HSE06 ΔSCF on r²SCAN+rVV10 geometries gives an I atom (in I2Si; bonded to Si; one of 2 alike) of the adsorbed product of the step O-H* + O-SiI3* → (O)2SiI2* + HI (earlier: SiI4 binds at O-H and loses I as HI) on am-SiO<sub>2</sub> with a surface OH concentration of 4.1 per nm² (coverage 0.69 per nm²) (remark: its lab check passed, but had no case like this; one small patch, and a learned potential made the glass; the surface is metastable, as it has a lower form; the product may have lower forms) a BE(I 3d5/2) relative to E<sub>vac</sub> of the surface prior to adsorption (single-line experimental calibration) of 626.27 eV.
r²SCAN ΔSCF on r²SCAN+rVV10 geometries predicts that an I atom (bonded to Zn of the surface; accepting an H bond from O; one of 2 alike) of reacted SiH2I2 (split into SiH2 (on O) and 2 × I (on Zn)) on hydroxylated wurtzite ZnO(0001), with 5.6 bridging OH per nm² (coverage 0.92 per nm²) (remark: its lab check passed, but had no case like this; the slab has an unscreened polarization field; the slab's own field lowers the top's lines by roughly 0.2 eV against the substrate's; other products may be lower) has a BE(I 3d5/2) relative to E<sub>vac</sub> of the surface prior to adsorption (single-line experimental calibration) of 622.51 eV.